First-principles data

We ran GGA-PBEsol on the sodium silver gallium telluride NaAgGa$_2$Te$_4$ [I$\bar{4}$] ((001) biaxial strain, ε = -2.25%) (remark: without LO-TO splitting) and found that its top optical phonon is 204 cm⁻¹. We ran r²SCAN on LaPtBiO6 [P312] and found that its lowest optical phonon at the zone centre (negative if imaginary) is 96.08 cm⁻¹. When LaZn3 [P63/mmc] is calculated with PET-MAD-S 1.6 (machine-learned potential), the energy of formation is -0.37 eV per atom. We ran DD-r2SCANH on cadmium monoxide (CdO) [I4/m] (+3.6% [100] uniaxial strain, lateral dimensions fixed) and found that its calculated smallest direct gap is 2.083 eV. In the lab, unstrained CdO (Fm-3m) shows a smallest direct gap of 2.2 eV. We ran HSE06 on intermetallic Y$_2$HfGa$_5$ [I4mm] and found that its calculated band gap is 0.00 eV. We ran HISS on GeSi$_7$ [Amm2] and found that its calculated smallest direct gap is 1.489 eV. When In$_4$AlN$_2$P$_3$ [R3m] is calculated with GGA-PBEsol, the volume is 20.1 Å³ per atom. We ran TM on intermetallic VPd$_2$Au [P4/mmm] (-0.75% [100] uniaxial strain) and found that its calculated band gap is 0.00 eV. When zinc-blende gallium mononitride ((110) biaxial strain, ε = -2%) is calculated with HSE06, the calculated band gap is 3.11 eV. Experimentally, unstrained GaN (zincblende, F-43m) has a band gap of 3.3 eV (0 K). When intermetallic TiPtZnIn [F$\bar{4}$3m] is calculated with GGA-PBEsol (remark: doubtful: the average over energy may be far from the value at the Fermi level itself, and can even change the other way), the density of states within about 0.2 eV of the Fermi level is 0.582 states/eV per atom. When intermetallic TiCuAl [Immm] is calculated with AM05, the density of states within about 0.2 eV of the Fermi level is 0.930 states/eV per atom. We ran BLYP on intermetallic Ti$_3$WCu$_2$ [P4/mmm] and found that its energy of formation is -0.08 eV per atom. We ran GGA-PBEsol on Cd2ScZn [F-43m] and found that its lowest optical phonon at the zone centre (negative if imaginary) is 118.9 cm⁻¹, its electron-phonon coupling constant λ is 0.301 and its electrons' mean free path at 300 K is 9.964 nm. When Sb$_2$Se$_2$Te [R$\bar{3}$m] (-3% [11$\bar{2}$0] uniaxial strain) is calculated with rVV10, the lowest optical phonon at the zone centre (negative if imaginary) is 38.02 cm⁻¹. We ran r²SCAN on the tungsten indium oxide WInO$_4$ [Cmmm] ((001) biaxial strain, ε = +3%) and found that its longest distance from In to its first shell of neighbours is 2.218 Å and its strain normal to the (001) plane is -2.615 %. We ran LDA on intermetallic Rh$_2$Ni$_3$ [Immm] (-1.5% biaxial (100) strain at constant perpendicular cell length) and found that its calculated band gap is 0.00 eV. When NiCuC$_4$N$_4$ [Cmcm] is calculated with r2SCAN+D3(BJ), the largest spin moment on one atom is 0.707 μB. We ran HSE06 on SrYNO [P4/mmm] and found that its calculated band gap is 1.56 eV. We ran rMS-RPBEl on the magnesium cadmium oxide Mg$_3$CdO$_4$ [Imm2] and found that its mean electron mass is 0.31 electron masses. We ran PBE0-1/3 on Sr$_5$S$_4$Se [C2/m] and found that its calculated band gap is 4.48 eV. When LaCoPoO6 [P312] (+1.5% biaxial strain in the (0001) plane) is calculated with r²SCAN (remark: without LO-TO splitting), the top optical phonon is 649 cm⁻¹. We ran GGA-PBEsol on intermetallic Sc$_3$CoPd$_2$ [P4/mmm] and found that its net moment is 0.07 μB per atom. We ran MACE-MPA-0 (machine-learned potential) on GaAlInB$_2$N$_5$ [Cm] and found that its volume is 9.6 Å³ per atom. When Pb$_3$Sn$_2$SeTe$_4$ [R$\bar{3}$m] ((11$\bar{2}$0) biaxial strain, ε = +0.8%) is calculated with r²SCAN, the calculated band gap is 0.51 eV.